{"compound": "ZrRuRh2B", "space_group": "P4/mmm", "method": "DFT-PBEsol", "bulk elastic modulus [GPa]": 247}